DFT results

We ran HSE06+D3 on Bi3SbS6 [R3m] and found that its calculated smallest direct band-gap energy Eg,dir is 0.96 eV, its ρ is 6.40 g/cm3 and its decomposition energy (negative if stable) is 62 meV per atom. We ran DFT (r2SCAN) on Sr7MnAl16Si16O64 [P-3] and found that its ρ is 3.05 g/cm3, its decomposition energy (negative if stable) is 19 meV per atom and its cohesion energy is 6.38 eV/atom. We ran DFT (r2SCAN) on the (11-23) surface of Ta2Mo5 [R-3m] and found that its work function φ is 4.1 eV. When Sc15InTa16O64 [C2] is calculated with DFT (r2SCAN), the volume is 12 Å³/atom. When the (100) surface plane of Pb2O3 [P2_1/c] is calculated with the study of adsorption in HSE06+D4 (starting from r2SCAN+rVV10's structures), the HSE06+D4 adsorption energy of hydrogen is -1.02 eV. When TlHg3Se2 [C2/m] is calculated with r2SCAN+rVV10, the volume is 28 Å³/atom. We ran r2SCAN+rVV10 on a neutral Te-site vacancy in Cu3TaTe4 [P-43m] (Te-rich) and found that its E_f is 3.9 eV. When KEr2CuSe4 [Cmcm] is calculated with the study of doping limits (r2SCAN, against HSE06's band edges), the n-type doping limit (E_CBM − EF) is 0.52 eV and the p-type doping limit above the VBM is -0.32 eV. When PbGe2I6 [R-3m] is calculated with r2SCAN+rVV10, the enthalpy of formation is -0.4 eV/atom. When the (021) surface plane of Zr3TaN2 [Cmcm] is calculated with DFT (r2SCAN), the specific surface energy is 2.4 J m⁻². When Ca3Al2O6 [I4/mmm] is calculated with hybrid DFT (HSE06), the HSE06 Fermi surface complexity factor for electrons is 1, the me* (HSE06, lightest direction) is 0.52 m_e, the largest principal electron effective mass (HSE06) is 0.88 m_e, the HSE06 minimum direct CB1–CB2 splitting near the CBM is 1.27 eV, the assured Nv*K* for electrons (HSE06) is 1 and the assured m*_DOS,e (HSE06) is 0.59 m_e. We ran r2SCAN+rVV10 on MgHg2Se3 [Imm2] and found that its ρ is 6.56 g/cm3, its decomposition energy (negative if stable) is 36 meV per atom and its cohesion energy is 2.52 eV/atom. We ran hybrid DFT (HSE06) on InAsO3 [Pnma] and found that its net spin moment is 0.0 μB/atom. When the (221) surface plane of B2 AuZn [Pm-3m] is calculated with DFT (r2SCAN), the specific surface energy is 0.9 J m⁻². We ran DFT (r2SCAN) on the (10-2) surface plane of LiLa2RuO6 [P2_1/c] and found that its specific surface energy is 1.1 J m⁻². When CeAuAl3 [I4mm] is calculated with DFT (r2SCAN), the enthalpy of formation is -0.7 eV/atom. We ran DFT (r2SCAN) on an O interstitial in Ni2GeSi [P2_1/m] (remark: sensitive to the k-mesh, with the framework broken) and found that its Eb of one added O atom is 0.26 eV. We ran the study of a defect (r2SCAN, against HSE06's band edges, with one trapped carrier's self-interaction removed) on Sr-site Cs in tetragonal SrHfO3 [I4/mcm] and found that its ΔEf of the defect at midgap under optimal growth conditions for its formation is -0.25 eV. When Pd2InO4 [I41/a] is calculated with DFT (r2SCAN), the net spin moment is 0.0 μB/atom. When Ti2TaC3 [Immm] is calculated with DFT (r2SCAN), the volume is 10 Å³/atom. We ran an optimally tuned hybrid (PBE-based) on Cu2InBS4 [I-4] and found that its optimally tuned αSR is 23.6 % and its spread Ω of the Wannier function used in the optimal tuning is 4.16 Å². We ran DFT (r2SCAN) on Fe2Cu2Ga [R-3m] and found that its shear modulus is 53 GPa and its modulus of elasticity in tension is 141 GPa. When Ba2CdSe3 [Pnma] is calculated with hybrid DFT (HSE06), the calculated smallest direct band-gap energy Eg,dir is 2.59 eV and the calculated band gap in the presence of spin-orbit coupling is 2.47 eV. We ran r2SCAN+rVV10 on Gd2C [R-3m] and found that its ρ is 7.81 g/cm3, its decomposition energy (negative if stable) is -106 meV per atom, its cohesion energy is 5.78 eV/atom and its Fermi-level density of states is 0.37 per eV per atom.